Computed values

At the PBEsol+D3(BJ) level, a sheet of BiSbTe3 shows an EA of 4.11 eV.
According to HSE06 hybrid DFT, PbTiBa2O6 [Fm-3m] has a calculated Eg of 2.95 eV.
According to DFT (PBEsol), Ga2CuAgSe4 [I-4] has an a of 5.727 angstrom, a unit-cell edge length c of 11.17 angstrom, a crystal density of 5.683 g/cm³, an avg. NN distance rNN of 2.431 angstrom, a smallest first-neighbour distance of gallium of 2.427 angstrom and a distance from Ga to its farthest first-shell neighbor of 2.441 angstrom.
At the DFT (PBEsol) level, BaPd2As2 [P4/mmm] shows an average DOS within approximately ±0.2 eV of the Fermi level of 0.481 states/eV per atom.